Simulation summary

Calculations on a (111) slab of Rh-Pd-Zn-In compound Rh2Pd6ZnIn7 [#227] with r²SCAN+rVV10 yield a surface energy σ of 1.46 J/m2. With r2SCAN, we obtain for Co4Ga [P-1] a density of 8.90 g/cm^3, a signed distance to the hull of all other phases (positive above) of 52 meV per atom, a cohesive energy of 4.37 eV/atom and a DOS at the Fermi level of 0.69 per eV per atom. Calculations on zirconium chloride (ZrCl4) [#13] with r²SCAN+rVV10 yield a net magnetization of 0.00 μB per atom. Calculations on Be2TiN2 [P-3m1] with r2SCAN yield a density of 4.10 g/cm^3, a cohesive energy of 5.60 eV/atom and a DOS at the Fermi level of 0.17 per eV per atom.